First-principles data

Crystal, Symmetry, Method, Result
BaLi₂SiS₄, #121, r²SCAN+rVV10, heat of formation -1.6 eV per atom
MnReCrV, #129, r²SCAN, max. atomic moment 3.26 μB; saturation magnetic polarisation Js 0.13 T; Fermi-level spin polarization magnitude 59 %